crystal; space group; system; theory; remark; bulk elastic modulus [GPa]
CuCo₃; No. 44; -; EAM (force field); -; 172
CuYMgAs₂; No. 156; -; r2SCAN; doubtful; 71
Ni4CuAgPb2; Pmm2; 1 + 1 superlattice; MACE-MPA-0 (machine-learned potential); -; 103
AuCdTi₄; No. 59; 2 + 2 superlattice; PBEsol; doubtful: it relaxed to a cell whose proportions differ from the given one's by over 8%; 126
GaMn₂Zr₂GeC₂; No. 156; 2 + 2 superlattice; PET-OMat-S (machine-learned potential); -; 137
Ta2VMn; P4/mmm; -; SevenNet-0 (machine-learned potential); -; 218
InPd₂CoSb; No. 187; -; PET-OMat-S (machine-learned potential); -; 119
CoLaGe₂Si; No. 107; -; PET-OMat-S (machine-learned potential); -; 97